Q: What does r²SCAN+rVV10 give for W_3 cluster on TiN(111) with F at 100% of the next-layer N sites (most stable flat-lying geometry) (remark: an idealized termination)?
A: The shortest W-W distance within the cluster is 2.24 Å, the shortest distance to a surface F atom is 2.21 Å, the net Bader charge on the cluster is 0.94 e, the net Hirshfeld spin moment on the cluster is 1.0 μB and the adhesion energy against the free cluster frozen in this shape (positive if bound) is 1.13 eV.